Calculated properties

Task: estimate the r2SCAN result for Zr<sub>8</sub>Au<sub>4</sub>C<sub>3</sub> [No. 166].
Answer: mean atomic volume 18 A^3/atom

Task: estimate the G₀W₀@r2SCAN result for antifluorite disodium telluride.
Answer: theoretical E<sub>g</sub>,dir − E<sub>g</sub> (G0W0, no excitonic effects) 0.00 eV